Computed values

Within PBE+D3(BJ), Al₃B₅As₈ (space group P3m1, trigonal) is found to have a mean atomic volume of 16 Å^3/atom.